Simulation summary

With HSE, we obtain for an In atom (bonded to 4 O at 1.99 to 2.23 Å; 2.6 Å from the defect's centre; 7.2 Å into the amorphous In3GaZn2O8 from the other interface) at an O vacancy (charge +2; 5.2 Å into the amorphous In3GaZn2O8 from the interface) in a stack of a-Al2O3/a-In3GaZn2O8 stack (remark: one small model of the interface; includes a wider rearrangement of the stack) a ground-state IAO charge of In of 1.15 e.